Calculations on FeCrO3 (space group Cmc21) with r²SCAN+U yield a net magnetic moment μ of 0.0 μB/atom. Calculations on Ir2Ta2HfB2 (space group Cmmm, no. 65) with DFT-r2SCAN yield a net magnetic moment μ of 0.0 μB/atom. Calculations on Al3GaN4 (space group I-42m, no. 121) with DFT-r2SCAN yield a net magnetic moment μ of 0.0 μB/atom. With DFT-r2SCAN, we obtain for FeMgK2H6 (space group Fm-3m, no. 225) a net magnetic moment μ of 0.0 μB/atom. Calculations on WTiBaN4 (space group I-4, no. 82) with DFT-HSE06 yield a net magnetic moment μ of 0.0 μB/atom. Calculations on Nb2SrO6 (space group Amm2, no. 38) with DFT-r2SCAN yield a net magnetic moment μ of 0.0 μB/atom. With r²SCAN+rVV10, we obtain for GaCuMn2 (space group F-43m, no. 216) a net magnetic moment μ of 0.1 μB/atom. With r²SCAN+rVV10, we obtain for CsK2Ag3Bi2 (space group R-3m) a net magnetic moment μ of 0.0 μB/atom. Calculations on WCl4 (space group Cmmm) with DFT-r2SCAN yield a net magnetic moment μ of 0.0 μB/atom. Calculations on Zr2Al2C3 (space group R-3m) with DFT-r2SCAN yield a net magnetic moment μ of 0.0 μB/atom. With DFT-PBE, we obtain for Fe3ReB2 (space group P6/mmm, no. 191) a net magnetic moment μ of 0.0 μB/atom. With DFT-r2SCAN, we obtain for MgZr2Hg3 (space group P4/mmm) a net magnetic moment μ of 0.0 μB/atom. With DFT-PBE, we obtain for D019 Ni3Zr (space group P63/mmc, no. 194) a net magnetic moment μ of 0.0 μB/atom. With DFT-r2SCAN, we obtain for EuGa2Te4 (space group Cccm) a net magnetic moment μ of 1.0 μB/atom. Calculations on Pr2(O2)3 (space group R-3c) with DFT-r2SCAN (remark: 4f moments left out) yield a net magnetic moment μ of 0.0 μB/atom. With DFT-r2SCAN, we obtain for AgCdF3 (space group R3c) a net magnetic moment μ of 0.0 μB/atom.